Simulation summary

With r2SCAN with HSE06 band edges, we obtain for a crystalline NbN/amorphous Al2O3 gate stack, with 7 interfacial O atoms per nm² (remark: a learned potential made the glass; doubtful) a p-type SBH of 2.548 eV. Calculations on the AlP(001)/Pt2Sn3 interface with r2SCAN yield a γ_int of 0.87 J m⁻². With r2SCAN with hybrid band edges, we obtain for the amorphous La0.6Zr0.4O1.7/Si interface (remark: a learned potential made the glass; this method failed its lab check) a conduction band offset (CBO, barrier for electrons) of 1.835 eV and a valence band offset (VBO, barrier for holes) of 2.598 eV. With HSE06+SOC, we obtain for an Al0.875Ga0.125As0.625P0.375/AlAs heterostructure (substrate: GaAs(001)) a conduction band step from Al0.875Ga0.125As0.625P0.375 to AlAs of 0.105 eV, a valence band step from AlAs to Al0.875Ga0.125As0.625P0.375 of -0.053 eV, a calculated E_g(Al0.875Ga0.125As0.625P0.375) of 1.920 eV and a calculated E_g(AlAs) of 1.971 eV. With r2SCAN, we obtain for Mg in place of Al or Ga at the interface of AlAs on GaAs(001) (1.56×10¹⁴ per cm²) an energy at the Ga site in bulk GaAs relative to the main interface site of -0.03 eV, an energy on the Ga site in the eighth atomic layer of GaAs relative to the main interface site of -0.02 eV, an energy on the Ga site in the fourth atomic layer of GaAs relative to the main interface site of 0.02 eV, a solute energy relative to the main interface site (substituted for Ga, second atomic layer on the GaAs side) of 0.01 eV, an energy difference ΔE for Al-site substitution in the first AlAs atomic layer, measured from the main interface site of 0.00 eV and an energy at the Al site in bulk AlAs relative to the main interface site of 0.08 eV. With r2SCAN with HSE06 band edges, we obtain for the N-terminated diamond(110)/Sr interface (remark: this method failed its lab check) an n-type SBH of 2.51 eV and a p-type SBH of 2.79 eV. With HSE06 with r2SCAN's spin-orbit shift, we obtain for antimonene/BiOBr bilayer (remark: unreliable, as it has next to no gap) a calculated E_g(BiOBr) of 3.083 eV and a calculated E_g(antimonene) of 1.466 eV. Calculations on cubic ThGe(100) on a HfO2(100) [Pca21] substrate with r2SCAN+rVV10 yield a shortest interatomic distance across the interface of 2.20 Å and an interface dipole potential step ΔV of -0.33 eV.